DFT results

| Compound | Space group | Method | Result |
|---|---|---|---|
| ZrTeO$_{5}$ | C2/c | r2SCAN | bulk modulus 204 GPa |
| KNaCmTaO5 | P4/nmm | r2SCAN | energy above the ground-state hull 0.0 meV per atom; cohesive energy E$_{c}$ 6.01 eV/atom; theoretical density 7.02 g/cm^3; total magnetic moment 0.00 μB per formula unit; formation energy with SOC -2.904 eV/atom |
| Cs2ReBr6 | Fm-3m | r2SCAN+rVV10 | energy above the ground-state hull 0.0 meV per atom; cohesive energy E$_{c}$ 3.33 eV/atom; theoretical density 5.14 g/cm^3; formation energy with SOC -1.267 eV/atom |
| Y2MgAl | Fm-3m | r2SCAN | average volume of yttrium atoms by Bader partitioning 19.9 Å^3; average volume of magnesium atoms by Bader partitioning 18.0 Å^3; average volume of aluminum atoms by Bader partitioning 42.2 Å^3 |
| Ba2Mg2GeSi | P4mm | r2SCAN | dip position in the reflection spectrum 430 nm; dip reflectivity R$_{dip}$ 46 % |
| FeGe2 | Fm-3m | r2SCAN | bulk modulus 82 GPa |
| VTeI | P21/m | r2SCAN+rVV10 | μ_V 2.05 μB; μ_Te -0.17 μB; μ_I -0.07 μB |
| UNpO$_{4}$ | R$\bar{3}$m | r2SCAN+U | effective mass of holes in the a–b plane 3.9 m₀; hole effective mass along the c axis 25 m₀ |
| LaScMg2 | P4/mmm | r2SCAN | ρλ product along the least favorable axis 17.6 ×10⁻¹⁶ Ω m²; charge-current spin polarization P$_{j}$ 9 % |
| Ca$_{2}$AuSn | P4/mmm | r2SCAN | ε$_{1}$ at 633 nm -9.7; optical dielectric constant (imaginary part, 633 nm) 9.6 |
| C$_{6}$H$_{4}$Cl$_{2}$N$_{2}$NiS | Pmma | r2SCAN+rVV10 | nickel 3d occupation number per atom 8.3; occupied Ni 3d band centre relative to the VBM -1.97 eV; carbon 2p occupation number per atom 2.8; occupied C 2p band centre relative to the VBM -5.09 eV; nitrogen 2p occupation number per atom 3.6; occupied N 2p band centre relative to the VBM -5.24 eV |
| NpSeBr | Pmmn | r2SCAN+rVV10 | absolute value of the spin moment μ$_{S}$ at the Np site (SOC included) 3.60 μB |